Computed values

mBEEF predicts that tetragonal CaTiO3 has an energy of formation of -3.43 eV per atom. Experiment gives CaTiO3 (Pnma) a formation enthalpy of -397.4 kcal/mol.
r²SCAN+D3(BJ) predicts that AgSbS3 in C2/m, monoclinic (remark: doubtful: it includes the strain energy of another functional's geometry) has an energy of formation of -0.19 eV per atom.
r²SCAN+D3(BJ) gives NbMoS3Se in Cm, monoclinic (remark: doubtful: it includes the strain energy of another functional's geometry) an energy of formation of -1.08 eV per atom.
DFT-LDA predicts that Rh2NiAl in Fm-3m, cubic (remark: doubtful: it includes the strain energy of another functional's geometry) has an energy of formation of -0.46 eV per atom.
TM gives ScAlV2O8 in I-4m2, tetragonal an energy of formation of -2.67 eV per atom.
HSE06 hybrid DFT gives Y6Ru5Ag in Immm, orthorhombic (remark: doubtful: it includes the strain energy of another functional's geometry) an energy of formation of -0.44 eV per atom.
DFT (PBEsol) predicts that KNa2Pb2Cl8 in P-1, triclinic (remark: doubtful: it relaxed to a cell whose proportions differ from the given one's by over 8%) has an energy of formation of -1.36 eV per atom.
DFT-LDA gives Ga5BAs6 in Pm, monoclinic an energy of formation of -0.18 eV per atom.
DFT (PBEsol) gives NiAgCu3 in R3m an energy of formation of 0.12 eV per atom.
r²SCAN+SOC gives KScSe2 in R3m, rhombohedral (remark: doubtful: it includes the strain energy of another functional's geometry) an energy of formation of -1.87 eV per atom.
PET-OMAD-S (machine-learned potential) predicts that ZrSnTe4 in Cmc2_1, orthorhombic (remark: doubtful: it includes the strain energy of another functional's geometry) has an energy of formation of -0.54 eV per atom.
WC predicts that CsFeF4 in P4/nmm (remark: not the ground state) has an energy of formation of -2.58 eV per atom.
SevenNet-0 (machine-learned potential) gives HfZrNb4Al8 in P4/mmm, tetragonal an energy of formation of -0.39 eV per atom.
rVV10 predicts that a sheet of SnS in Cmc21 (1 layer) has an energy of formation of -0.48 eV per atom.
r²SCAN+rVV10 predicts that IrCo2Ga in F-43m, cubic (remark: doubtful: it includes the strain energy of another functional's geometry) has an energy of formation of -0.15 eV per atom.
DFT-LDA gives Sc4AlInSi4 in P4/m, tetragonal an energy of formation of -0.76 eV per atom.
DFT-LDA predicts that a 2D form of BSe in Fmm2, orthorhombic (1-layer) (remark: doubtful: it includes the strain energy of another functional's geometry) has an energy of formation of -0.12 eV per atom.
DFT-LDA gives Co3SiGe3 in Cm, monoclinic (remark: doubtful: it includes the strain energy of another functional's geometry) an energy of formation of -0.20 eV per atom.
r2SCAN meta-GGA predicts that Cd4Pt4Si3Ge in Pm, monoclinic has an energy of formation of -0.38 eV per atom.
MACE-MPA-0 (machine-learned potential) gives Ca2ZrSnPN3 in Pm, monoclinic an energy of formation of -0.80 eV per atom.
DFT-LDA gives Mn3Co5 in Pmm2 (remark: doubtful: it includes the strain energy of another functional's geometry) an energy of formation of -0.04 eV per atom.
HSE06 hybrid DFT predicts that MoW2Ni3P3 in Amm2, orthorhombic has an energy of formation of -0.46 eV per atom.
HSE06 hybrid DFT predicts that Pd4Cu3InSn in Cm, monoclinic has an energy of formation of -0.48 eV per atom.
SG4 predicts that InGa5Al4P6Sb4 in Cm, monoclinic has an energy of formation of -0.17 eV per atom.